Simulation summary

Q: What does r²SCAN give for Ba3SrMg4F16 in Cm?
A: The ratio of bulk to shear moduli (K/G) is 1.91, the P-wave velocity VP is 5.01 km s⁻¹, the transverse sound velocity is 2.78 km s⁻¹, the average sound velocity is 3.10 km s⁻¹, the Debye temperature θD is 381 K and the lower limit of lattice thermal conductivity is 1.0 W/(m K).

Q: What does r²SCAN+rVV10 give for P3N3Br3F3 in Cmc21, no. 36?
A: The ratio of bulk to shear moduli (K/G) is 1.76, the P-wave velocity VP is 2.54 km s⁻¹, the transverse sound velocity is 1.45 km s⁻¹, the average sound velocity is 1.61 km s⁻¹, the Debye temperature θD is 177 K and the lower limit of lattice thermal conductivity is 0.41 W/(m K).

Task: estimate the r²SCAN result for Pd2PtCu5 in I4/mmm (remark: metallic, and in good metals electrons carry most of the heat).
Answer: ratio of bulk to shear moduli (K/G) 3.39, P-wave velocity VP 4.65 km s⁻¹, transverse sound velocity 2.14 km s⁻¹, average sound velocity 2.41 km s⁻¹, Debye temperature θD 306 K and lower limit of lattice thermal conductivity 0.90 W/(m K)

Task: estimate the r²SCAN+rVV10 result for Cl in Cmce, no. 64.
Answer: ratio of bulk to shear moduli (K/G) 1.83, P-wave velocity VP 3.03 km s⁻¹, transverse sound velocity 1.71 km s⁻¹, average sound velocity 1.90 km s⁻¹, Debye temperature θD 192 K and lower limit of lattice thermal conductivity 0.41 W/(m K)
In the lab, it shows a Debye temperature of 115 K (solid, 0 to 15 K, calorimetric).

Q: What does r²SCAN give for AgTaS2 in P63/mmc, no. 194 (remark: metallic, and in good metals electrons carry most of the heat)?
A: The ratio of bulk to shear moduli (K/G) is 2.79, the P-wave velocity VP is 4.43 km s⁻¹, the transverse sound velocity is 2.18 km s⁻¹, the average sound velocity is 2.45 km s⁻¹, the Debye temperature θD is 274 K and the lower limit of lattice thermal conductivity is 0.69 W/(m K).

Task: estimate the r²SCAN+rVV10 result for S in C2221, no. 20.
Answer: ratio of bulk to shear moduli (K/G) 1.58, P-wave velocity VP 3.14 km s⁻¹, transverse sound velocity 1.84 km s⁻¹, average sound velocity 2.04 km s⁻¹, Debye temperature θD 208 K and lower limit of lattice thermal conductivity 0.45 W/(m K)
In experiments on S (α, orthorhombic, Fddd), the Debye temperature is 527 K (298 K).

Task: estimate the r²SCAN result for Cu2AuGaS4 in I-42m, no. 121 (remark: metallic, and in good metals electrons carry most of the heat).
Answer: ratio of bulk to shear moduli (K/G) 5.85, P-wave velocity VP 4.29 km s⁻¹, transverse sound velocity 1.60 km s⁻¹, average sound velocity 1.82 km s⁻¹, Debye temperature θD 202 K and lower limit of lattice thermal conductivity 0.58 W/(m K)

Q: What does r²SCAN+rVV10 give for C12H8Cl2N2 in P21/c, no. 14?
A: The ratio of bulk to shear moduli (K/G) is 2.79, the P-wave velocity VP is 3.31 km s⁻¹, the transverse sound velocity is 1.63 km s⁻¹, the average sound velocity is 1.83 km s⁻¹, the Debye temperature θD is 245 K and the lower limit of lattice thermal conductivity is 0.74 W/(m K).

Q: What does r²SCAN give for Sr4PdIn3 in Pmm2, no. 25 (remark: metallic, and in good metals electrons carry most of the heat)?
A: The ratio of bulk to shear moduli (K/G) is 1.99, the P-wave velocity VP is 3.18 km s⁻¹, the transverse sound velocity is 1.74 km s⁻¹, the average sound velocity is 1.94 km s⁻¹, the Debye temperature θD is 178 K and the lower limit of lattice thermal conductivity is 0.35 W/(m K).

Task: estimate the r²SCAN result for NbWMo6 in P4/mmm, no. 123 (remark: metallic, and in good metals electrons carry most of the heat).
Answer: ratio of bulk to shear moduli (K/G) 2.15, P-wave velocity VP 6.22 km s⁻¹, transverse sound velocity 3.33 km s⁻¹, average sound velocity 3.72 km s⁻¹, Debye temperature θD 440 K and lower limit of lattice thermal conductivity 1.1 W/(m K)

Q: What does r²SCAN give for Y5AsSe4 in Immm, no. 71 (remark: metallic, and in good metals electrons carry most of the heat)?
A: The ratio of bulk to shear moduli (K/G) is 1.99, the P-wave velocity VP is 4.92 km s⁻¹, the transverse sound velocity is 2.70 km s⁻¹, the average sound velocity is 3.01 km s⁻¹, the Debye temperature θD is 311 K and the lower limit of lattice thermal conductivity is 0.69 W/(m K).

Task: estimate the r²SCAN result for CuAlGe in F-43m (remark: metallic, and in good metals electrons carry most of the heat).
Answer: ratio of bulk to shear moduli (K/G) 2.45, P-wave velocity VP 5.25 km s⁻¹, transverse sound velocity 2.70 km s⁻¹, average sound velocity 3.02 km s⁻¹, Debye temperature θD 359 K and lower limit of lattice thermal conductivity 0.94 W/(m K)

Task: estimate the r²SCAN result for Sr2NiSn6 in P-3m1, no. 164 (remark: metallic, and in good metals electrons carry most of the heat).
Answer: ratio of bulk to shear moduli (K/G) 1.96, P-wave velocity VP 3.27 km s⁻¹, transverse sound velocity 1.80 km s⁻¹, average sound velocity 2.01 km s⁻¹, Debye temperature θD 201 K and lower limit of lattice thermal conductivity 0.43 W/(m K)

Task: estimate the r²SCAN result for MgCo6As3P in P-6m2, no. 187 (remark: metallic, and in good metals electrons carry most of the heat).
Answer: ratio of bulk to shear moduli (K/G) 1.99, P-wave velocity VP 6.04 km s⁻¹, transverse sound velocity 3.32 km s⁻¹, average sound velocity 3.70 km s⁻¹, Debye temperature θD 476 K and lower limit of lattice thermal conductivity 1.3 W/(m K)

Q: What does r²SCAN give for Cu8Al2Si in C2/m, no. 12 (remark: metallic, and in good metals electrons carry most of the heat)?
A: The ratio of bulk to shear moduli (K/G) is 3.02, the P-wave velocity VP is 5.46 km s⁻¹, the transverse sound velocity is 2.62 km s⁻¹, the average sound velocity is 2.94 km s⁻¹, the Debye temperature θD is 383 K and the lower limit of lattice thermal conductivity is 1.1 W/(m K).

Q: What does r²SCAN give for SrRuPdSn2 in P4/nmm, no. 129 (remark: metallic, and in good metals electrons carry most of the heat)?
A: The ratio of bulk to shear moduli (K/G) is 2.99, the P-wave velocity VP is 4.03 km s⁻¹, the transverse sound velocity is 1.94 km s⁻¹, the average sound velocity is 2.18 km s⁻¹, the Debye temperature θD is 229 K and the lower limit of lattice thermal conductivity is 0.55 W/(m K).